Simulation summary

We ran GGA-PBEsol on monoclinic Pt2Cu3 in C2/m and found that its mean density of states in a window of roughly ±0.4 eV centred on EF is 0.627 states/eV per atom.